| Compound | Space group | Functional | Bulk modulus in the Reuss approximation at 300 K computed with a machine-learned force field [GPa] |
|---|---|---|---|
| lanthanum palladium germanide LaPdGe | Imm2 | a learned potential, Reuss's bound at 300 K, on a structure that the potential relaxed and DFT didn't | 88.4 |
| niobium tin boride Nb$_3$SnB$_4$ | P$\bar{6}$m2 | PET-OMAD, Reuss's bound at 300 K (on a structure that the potential relaxed and DFT didn't) | 179 |
| half-Heusler CoHfSb | F$\bar{4}$3m | PET-OMAD, Reuss's bound at 300 K (on a structure that the potential relaxed and DFT didn't) | 139 |
| Na4CaBi2 | R3m | PET-OMAD, Reuss's bound at 300 K (on a structure that the potential relaxed and DFT didn't) | 20 |